Simulation summary

* Al3P2As (Cm): DFT-PBEsol hole mass (harmonic mean over directions) 0.379 m_e
* chalcopyrite CdGeAs2, (110) surface plane, 8.4 Å film: HSE06+D3(BJ) electron affinity 4.20 eV
* Pd (Fm-3m), (110) surface, 8.4 Å film: DFT-PBE density of states within about 0.2 eV of the Fermi level 2.437 states/eV per atom
* HgZnSSe (R3m, No. 160): DFT (LDA) lowest optical phonon at the zone centre (negative if imaginary) 31.33 cm⁻¹